DFT results

Compound	Case	Theory	Remark	Result
gallium zinc oxide (amorphous, 5 Ga per 1 Zn)	O atom (bonded to 3 Ga; 3.59 Å from the defect) at an O vacancy holding two H (charge +2; as one H on metal and a hydroxyl; the missing O was bonded to 3 Ga; nearest metals Ga at 1.9 Å, Ga at 2.0 Å, Ga at 2.1 Å, Zn at 3.0 Å and Ga at 3.1 Å)	r2SCAN	such values missed their lab check; a learned potential made the glass	¹⁷O quadrupolar coupling constant C_Q 5.52 MHz; electric field gradient asymmetry parameter 0.71
non-crystalline InGaZnO4 formed by cooling at 3 kelvin per picosecond	O atom (bonded to 1 In, 1 Ga and 1 Zn; 2.91 Å from the defect) at an O vacancy holding one H (charge -1; as H on metal; the missing O was bonded to 1 In, 1 Ga and 1 Zn; nearest metals Zn at 1.7 Å, In at 2.0 Å, Ga at 2.6 Å, Ga at 3.4 Å and Ga at 3.6 Å)	r2SCAN	such values missed their lab check; a learned potential made the glass; metals trap two of the electrons, and in HSE06 such forms are almost never as stable as charge +1	¹⁷O quadrupolar coupling constant C_Q 5.25 MHz; electric field gradient asymmetry parameter 0.20
amorphous In-Zn oxide (In:Zn = 1:2)	O atom (bonded to 4 Zn; 2.63 Å from the defect) at interstitial H (charge -1; as a hydroxyl; nearest metals Zn at 2.2 Å, In at 2.5 Å, Zn at 2.5 Å, Zn at 2.6 Å and Zn at 2.7 Å)	HSE06 on r²SCAN geometries	such values missed their lab check; a learned potential made the glass; it may ionize in a larger cell; metals trap two of the electrons, and in HSE06 such forms are almost never as stable as charge +1; includes a lasting rearrangement of the glass	¹⁷O quadrupolar coupling constant C_Q -3.02 MHz
gallium zinc oxide (amorphous, 1 Ga per 5 Zn)	O atom (bonded to 1 Ga and 2 Zn; to 1 Ga and 3 Zn without the defect; 2.52 Å from the defect) at an O vacancy holding two H (charge 0; as two H on metals; the missing O was bonded to 1 Ga and 3 Zn; nearest metals Zn at 1.6 Å, Ga at 2.0 Å, Zn at 2.2 Å, Zn at 2.3 Å and Ga at 3.3 Å)	HSE06 on r²SCAN geometries	such values missed their lab check; a learned potential made the glass	¹⁷O quadrupolar coupling constant C_Q 5.16 MHz